Calculated properties

Compound, Space group, Case, Theory, Remark, Result, experiment
CuMg, Pm-3m, -, r2SCAN meta-GGA, -, density of states within about 0.2 eV of the Fermi level 0.283 states/eV per atom; mean Fermi velocity 12.13 10⁵ m/s, -
RhRu, #10, in the RuCo lattice, DFT (PBE), -, density of states within about 0.2 eV of the Fermi level 0.925 states/eV per atom, -
hcp Ag, #194, -, DFT (PBE), -, "density of states within about 0.2 eV of the Fermi level 0.293 states/eV per atom; Drude plasma energy (mean over directions) 8.896 eV; Drude plasma energy (in the basal plane) 8.889 eV; Drude plasma energy (along c) 8.911 eV; resistivity times mean free path, ρλ (mean over directions) 8.598 10⁻¹⁶ Ω m²; resistivity times mean free path, ρλ (in the basal plane) 8.421 10⁻¹⁶ Ω m²", "Ag (Fm-3m): plasma energy = 9.1 eV (Drude, interband term separate), plasma energy = 9.17 eV (Drude fit to measured dielectric function), plasma energy = 9.1 eV (300 K, infrared Drude fit)"
AuPt3, #221, -, DFT (PBEsol), -, density of states within about 0.2 eV of the Fermi level 1.039 states/eV per atom; mean Fermi velocity 4.068 10⁵ m/s, -
CrNbSe2, #187, +2% equibiaxial strain in (10-10), DFT (PBEsol), not the ground state; doubtful, density of states within about 0.2 eV of the Fermi level 0.426 states/eV per atom; mean Fermi velocity 3.208 10⁵ m/s; largest spin moment on one atom 3.498 μB; energy relative to the unstrained cell 11.06 meV/atom, -
Os2ThSi2, #139, uniaxial [001] strain of +1.5%, TPSS, -, density of states within about 0.2 eV of the Fermi level 0.521 states/eV per atom, -
AlGaMnS4, -, "atomically thin sheet, +4.5% in-plane uniaxial strain perpendicular to the shortest lattice vector", DFT (PBE), -, "density of states within about 0.2 eV of the Fermi level 0.239 states/eV per atom; spin polarisation near the Fermi level 20.12 %; largest spin moment on one atom 3.916 μB; energy relative to the unstrained cell 7.516 meV/atom; uniaxial stress, positive in tension 3.220 N/m", -
Mo3TaTe8, -, atomically thin sheet, r2SCAN meta-GGA, -, density of states within about 0.2 eV of the Fermi level 0.466 states/eV per atom, -
rock-salt InAs, -, -, DFT (PBEsol), -, density of states within about 0.2 eV of the Fermi level 0.565 states/eV per atom; mean Fermi velocity 8.501 10⁵ m/s, -
TaSi2C3, Imm2, "+3% biaxial strain in the (001) plane, other dimensions held", rev-vdW-DF2, -, "density of states within about 0.2 eV of the Fermi level 0.229 states/eV per atom; energy relative to the unstrained cell 25.79 meV/atom; mean in-plane stress, positive in tension 11.16 GPa", -
TiSSe, -, "sheet, +3% uniaxial strain in its plane, at right angles to a shortest lattice vector, other dimensions held", WC, -, density of states within about 0.2 eV of the Fermi level 0.225 states/eV per atom, -
Cu3In, P-3m1, at 4 GPa, WC, doubtful, density of states within about 0.2 eV of the Fermi level 0.292 states/eV per atom, -
Mo, -, -0.75% equibiaxial strain in (001), optB88-vdW, -, density of states within about 0.2 eV of the Fermi level 0.637 states/eV per atom; mean Fermi velocity 8.050 10⁵ m/s, -
Pb3C2Ge, #156, -, rSCAN, -, density of states within about 0.2 eV of the Fermi level 0.207 states/eV per atom, -
PdFe, R-3m, -, DFT (PBE), -, density of states within about 0.2 eV of the Fermi level 0.813 states/eV per atom; mean Fermi velocity 4.005 10⁵ m/s; spin polarisation near the Fermi level -66.52 %; largest spin moment on one atom 2.840 μB, "PdFe (P4/mmm): ordered moment = 2.9 μB (for Fe, neutron diffraction)"
PbGeS2Se2, -, "sheet, +0.8% biaxial strain in its plane", DFT-LDA, -, "density of states within about 0.2 eV of the Fermi level 0.271 states/eV per atom; energy relative to the unstrained cell 1.399 meV/atom; mean in-plane stress, positive in tension 0.734 N/m", -